ZnCd4Se5 (I-4) by HSE06 => volume 27.7 Å³/atom
tetragonal KNa2PO4 (I-42m), fixed KNa2AsO4 cell by HSE06 => calculated smallest direct gap 5.771 eV
monoclinic Cd2PdPtH8 (cadmium palladium platinum hydride) (C2/m), fixed Ca2PdPtH8 cell by HSE06 => calculated smallest direct gap 2.823 eV
orthorhombic K2AuSb (potassium gold antimonide) (Cmcm) by PBEsol+D3(BJ) => calculated band gap 1.00 eV
orthorhombic intermetallic PtRh3 (Cmmm) by optPBE-vdW => lowest optical phonon at the zone centre (negative if imaginary) 113.2 cm⁻¹
trigonal Hf3C2N (P-3m1) by r2SCAN+SOC => energy of formation -1.46 eV/atom
Pt2S2SeTe (Pm), +1.5% shear strain between [010] and [100] by optB88-vdW => density of states within about 0.2 eV of the Fermi level 0.192 states/eV per atom, energy relative to the unstrained cell 0.412 meV/atom, shear stress 0.404 GPa
tetragonal SiO2 (I-42d) by r2SCAN+D3(BJ) => calculated band gap 6.67 eV; vs experimental value: SiO2 (α-quartz, P3121): band gap = 8.9 eV